Sn$_{2}$TlKBr$_{6}$ (R3) / r²SCAN+rVV10 / ⟨q$_{Bader}$⟩(K): 0.87 e / ⟨q$_{Bader}$⟩(Tl): 0.72 e / ⟨q$_{Bader}$⟩(Sn): 1.17 e / ⟨q$_{Bader}$⟩(Br): -0.65 e
NpAuFrSe$_{3}$ (Cmcm) / r²SCAN+rVV10 / a-axis hole effective mass: 0.50 m0 / hole mass parallel to the c-axis: 1.5 m0 / m$_{h}$* (∥ b): 18 m0